Computed values

## aqueous cleavage of the B-N bond of B(NH2)(OH)-NHB(NH2)2 (a cluster model of boron nitride) by acid hydrolysis with H3O⁺, associative pathway, 3 additional explicit waters, etchant concentration 1 mol/L
PBE0-D3(BJ)/SMD//B3LYP-D4 results
remark: this method missed its lab check
G_rel of the reactant complex (RC) at 25 °C, with the infinitely separated reactants set to zero: -10.6 kJ mol⁻¹
Gibbs free energy of the first transition state (B-O bond formation) relative to the separated reactants at 25 °C: 15.5 kJ mol⁻¹
free energy of intermediate 1 (adduct) at 25 °C with respect to the separated reactants: -2.8 kJ mol⁻¹
ΔG‡ of TS2 (2 H transfers) measured from the separated reactants at 25 °C: -3.2 kJ mol⁻¹
second-intermediate free energy referenced to the free reactants (adduct, 25 °C): -33.5 kJ mol⁻¹
Gibbs free energy change at 25 °C from the separated reactants to the third transition state (3 H transfers): 3.6 kJ mol⁻¹

## a-SiO2 (4.1 OH/nm²), reaction O-[C4H12NSi]* + MoF6 → O-MoF5* + [C4H12NSi]F at a full inhibitor layer of bis(dimethylamino)dimethylsilane (bound by SiMe2(NMe2)2 + H* → SiC4H12N* + C2H7N; 2.1 per nm²), supercell area 1.45 nm², p_gas = 10 Pa
transition-state theory on optB88-vdW//r2SCAN+rVV10 results
remark: not checked against measurements; its electronic state is in doubt; one patch of a glass that a learned potential made; the slab has a lower form; with estimated vibrations
log10(net TOF / s⁻¹) at 250 °C, without competing reactions: -13.6
log10(net TOF / s⁻¹) at 400 °C, without competing reactions: -10.7
log10(net TOF / s⁻¹) at 550 °C, without competing reactions: -8.8

## Si0.5Ge0.5(100) fully covered by OH–Si–Ge–H dimers, with the adsorbates on alternating sides of the row, etch step (*Ge)2(*GeH)Si(OH) + HF(g) → (*Ge)2(*GeH)SiF + H2O(g) (HF replacing OH), attack on the 1.66 Å bond of the Si with pre-reaction bonds to O (1.66 Å) and Ge (2.39, 2.39, 2.46 Å), in a cell of 1.22 nm²
transition-state theory on HSE06-D3(BJ)//r2SCAN+rVV10 results
remark: r2SCAN+rVV10 missed its lab check on barriers; one random arrangement of the alloy
log base 10 of the number of barrier crossings per second per open site from the gas at 25 °C and 1 Torr: -8.1
log base 10 of the number of barrier crossings per second per open site from the gas at 250 °C and 1 Torr: -3.7
log base 10 of the number of barrier crossings per second per open site from the gas at 600 °C and 1 Torr: -1.3
log₁₀[k(25 °C)/s⁻¹] for reaction from the adsorbed complex: -7.8
log₁₀[k(250 °C)/s⁻¹] for reaction from the adsorbed complex: 0.8
log₁₀[k(600 °C)/s⁻¹] for reaction from the adsorbed complex: 5.3

## amorphous InGaZnO4 (a-InGaZnO4), Ga atom (bonded to 5 O; 3.85 Å from the defect) at an O vacancy holding two H (charge 0; as two H on metals; the missing O was bonded to 3 In and 1 Zn; nearest metals Zn at 1.9 Å, In at 2.2 Å, In at 2.2 Å, In at 2.3 Å and Zn at 3.0 Å)
r2SCAN meta-GGA results
remark: not checked against measurements; a learned potential made the glass; with the core hole its sign may differ
Ga 1s BE shift (initial state only) vs. mean Ga BE of the defect-free film: 0.10 eV
initial-state ΔBE(Ga 1s) vs. the same atom without the defect: 0.03 eV

## amorphous indium zinc oxide with an atomic In:Zn ratio of 1:3, Zn atom (neighbours O at 1.97, 1.98 and 1.99 Å; H at 1.63 Å; nearest metal Zn at 2.87 Å; 1.63 Å from the defect) at interstitial H (charge -1; as H on metal; nearest metals Zn at 1.6 Å, Zn at 1.7 Å, Zn at 2.6 Å, Zn at 2.6 Å and Zn at 2.8 Å)
LAK on r2SCAN geometries results
remark: such values missed their lab check; a learned potential made the glass; usually not the lowest form at this charge; includes a lasting rearrangement of the glass
⁶⁷Zn quadrupole coupling C_Q (eQV_zz/h): 16.3 MHz
EFG asymmetry parameter η: 0.43

## gas-phase dissociative ionization e⁻ + AlHEt → AlH + C2H5⁺ + 2 e⁻
ωB97M-V//ωB97X-D3(BJ) results
remark: not checked against measurements
thermochemical onset at 0 K: 9.58 eV

## amorphous oxide with a metal composition of In:Ga:Zn = 1:2:1, O atom (of a hydroxyl; neighbours In at 2.06 Å (which has 6 O), In at 2.17 Å (6 O); H at 0.985 Å; 0.98 Å from the defect) at interstitial H (charge -1; as a hydroxyl; nearest metals In at 2.5 Å, In at 2.6 Å, In at 2.6 Å, Ga at 2.9 Å and In at 3.0 Å)
HSE06 ΔSCF on r2SCAN geometries results
remark: a learned potential made the glass; it may ionize in a larger cell; metals trap two of the electrons, and in HSE06 such forms are almost never as stable as charge +1; includes a lasting rearrangement of the glass; without the cell's charged background, about 0.2 eV higher per unit of positive charge
ΔBE(O 1s) relative to the O mean in the defect-free film: 0.56 eV

## GaAs, I on the As site, defects of charge +2 at 1 × 10²⁰ cm⁻³, no scattering by free electrons or holes
HSE06 (partly with r2SCAN force constants) + T-matrix and Boltzmann transport results
remark: the same calculation in r2SCAN missed its lab check on dopants that give free carriers; the defect's scattering is probably a little low
mean phonon relaxation rate due to defect scattering at 0.5 THz: 0.048 ns⁻¹
mean phonon relaxation rate due to defect scattering at 1 THz: 1.1 ns⁻¹
mean phonon relaxation rate due to defect scattering at 1.5 THz: 14 ns⁻¹
mean phonon relaxation rate due to defect scattering at 2 THz: 70 ns⁻¹
mean phonon relaxation rate due to defect scattering at 3 THz: 46 ns⁻¹
mean phonon relaxation rate due to defect scattering at 4 THz: 65 ns⁻¹

## tetragonal (P42/nmc) Hf0.5Zr0.5O2 with Y on 6.25% of the cation sites and compensating vacancies on 1.56% of the O sites, clamped to the polar phase's (111) plane at -1% biaxial strain, in its own lowest orientation, one quasi-random Hf15Zr15Y2O63 cell
DFT-LDA results
remark: not checked against measurements
shortest axis of the pseudocubic unit cell: 5.033 Å
intermediate pseudo-cubic cell parameter: 5.041 Å
longest pseudocubic lattice constant: 5.077 Å

## amorphous oxide with a metal composition of In:Ga:Zn = 1:3:2, Zn atom (bonded to 5 O at 1.93 to 2.47 Å), undefected host, quenched structure no. 3
HSE06 on r2SCAN geometries results
remark: such values missed their lab check; a learned potential made the glass
⁶⁷Zn quadrupole coupling C_Q (eQV_zz/h): 22.0 MHz

## Hf2PbC MAX phase, single-crystalline, (11-20) top surface, I ∥ [1-100], specularity parameter p = 0 at all surfaces
r2SCAN + a Boltzmann size-effect model results
remark: not checked against measurements; its bulk resistivity comes from a calculation that missed its lab check
295 K resistivity of a 5 nm-thick film: 22.5 micro-ohm cm
295 K resistivity of a 10 nm-thick film: 17.6 micro-ohm cm
295 K resistivity of a 20 nm-thick film: 14.9 micro-ohm cm

## gaseous Al(Me-amd), name: (N,N'-dimethylacetamidinato)aluminium
ωB97M-V without VV10//ωB97X-D3(BJ) results
remark: not checked against measurements
static electronic polarizability (αxx + αyy + αzz)/3: 16.7 Å³

## pristine tungsten (110) substrate, C atom (bonded to 3 H and C) of intact adsorbed BuOH, surface coverage 0.88 nm⁻²
PBEsol ΔSCF on r2SCAN+rVV10 geometries results
remark: its lab check passed, but had no case like this; the hole is probably overscreened in this small cell
binding energy Eb of the carbon 1s level with respect to the Fermi energy after calibration to one experimental line: 284.73 eV

## complexation reaction [Ga(H2O)6]³⁺ + C2H7NO = [Ga(C2H7NO)(H2O)4]³⁺ + 2 H2O in water, ligand, in any protonation state: ethanolamine
LC-ωPBE-D3(BJ)/SMD//B3LYP-D4 with no outer waters results
remark: the same calculation in ωB97M-V/SMD missed its lab check; the method's mean absolute error on like measurements is 8.8 log units
base-10 logarithm of the binding constant K at 25 °C: 11.4

## B–O bond scission in BO* to give B* and O* on CsCl-structured RuSi(110) with mixed Ru/Si termination
r2SCAN+rVV10//rev-vdW-DF2 results
remark: the same calculation in rev-vdW-DF2 missed its lab check; the surface itself rearranges
intrinsic activation energy of the surface step, from the adsorbed reactant: 2.27 eV

## thermal ALD of Ni2Si on Ni-terminated δ-Ni2Si(100) (axes b < a < c) from Ni(iPr-amd)2, then SiH4, then H2, doses: 10 Pa for 2 s then 100 Pa for 10 s then 100 Pa for 10 s, with 5 s purges, iPr-amd: N,N'-diisopropylacetamidinate
a mean-field microkinetic model on RPBE//rev-vdW-DF2 (worse than guessing on published processes) results
remark: this model missed its lab check; growth from the precursor alone may be false; the model has no sink for the precursor's carbon, so any that stays limits growth; saturation is unsure, as dense layers rebuild the surface; no growth of Ni2Si; that may be false, as this functional puts deposition too far uphill
net growth per cycle of nickel at a deposition temperature of 100 °C: 0.00 atoms/nm²
net growth per cycle of silicon at a deposition temperature of 100 °C: 0.00 atoms/nm²
net growth per cycle of nickel at a deposition temperature of 200 °C: 0.00 atoms/nm²
net growth per cycle of silicon at a deposition temperature of 200 °C: 0.00 atoms/nm²
net growth per cycle of nickel at a deposition temperature of 300 °C: 0.00 atoms/nm²
net growth per cycle of silicon at a deposition temperature of 300 °C: 0.00 atoms/nm²

## wurtzite AlN (P63mc), Zn migration by the interstitial mechanism, path: the lowest for long-range travel within one plane, charge +2
r2SCAN meta-GGA results
remark: not checked against measurements
Em: 0.80 eV

## gas-phase EI fragmentation pathway SnH2I2 + e⁻ → SnHI2 + H⁺ + 2e⁻
CCSD(T)//ωB97X-D3(BJ) results
remark: not checked against measurements
thermochemical onset at 0 K: 16.53 eV

## BuSH adsorbed on bare TiN(100), intact molecule, surface coverage 0.86 nm^-2
rev-vdW-DF2 results
remark: the same calculation in r2SCAN+rVV10 missed its lab check
electronic adsorption energy ΔE_ads, exothermic negative: -0.93 eV

## GeCl3⁻ formation through loss of neutral NiPr2 in DEA to gaseous GeCl3(NiPr2)
B2GP-PLYP-D3(BJ)//ωB97X-D3(BJ) results
remark: not checked against measurements
thermochemical onset at 0 K: -0.67 eV

## Mo(110) surface with a 1/2 ML (2×1) oxygen overlayer in threefold sites, C atom (bonded to 4 C) of intact adsorbed tBuCOOH, surface coverage 0.89 nm⁻²
r2SCAN on r2SCAN+rVV10 geometries results
remark: the hole is probably overscreened in this small cell
QTAIM charge of C in the presence of the core hole, including the hole's charge: -0.98 e
gain in QTAIM electron population of the adsorbate due to the core hole (exaggerates the charge transfer): 0.41

## an isolated pair of neutral F and Kr atoms, lowest electronic state found, head-on collision, by centre-of-mass energy
scalar-relativistic ωB97M-V results
remark: not checked against measurements
apsis of the collision at 1 eV: 1.832 Å
apsis of the collision at 3 eV: 1.620 Å
apsis of the collision at 10 eV: 1.349 Å
apsis of the collision at 30 eV: 1.102 Å
apsis of the collision at 100 eV: 0.862 Å
apsis of the collision at 300 eV: 0.654 Å

## reaction of adsorbed Si3H8 with adsorbed F to form adsorbed SiH3SiH2SiH2 and adsorbed HF on the Si-terminated (111) surface of TiSi2 in the C54 structure
harmonic transition-state theory on rev-vdW-DF2 results
remark: this method missed its lab check on barriers
log10 of the forward rate constant in s⁻¹ at 200 °C, per site at unit coverages: -2.5
log10 of the forward rate constant in s⁻¹ at 300 °C, per site at unit coverages: 0.2
log10 of the forward rate constant in s⁻¹ at 400 °C, per site at unit coverages: 2.0
log10 of the reverse rate coefficient in s⁻¹ per surface site at 300 °C, for unit coverages of the reacting species: 6.3

## Ir/Cl/Ir sandwich with fcc (001) leads and an Cl coverage of 6.8 atoms/nm², sequence from the lowest layer up, close-packed atomic rows parallel to each other
r2SCAN meta-GGA results
remark: an idealized interface; a lower structure may exist
Bader charge per area on the Cl (positive = electron loss): -2.5 e/nm²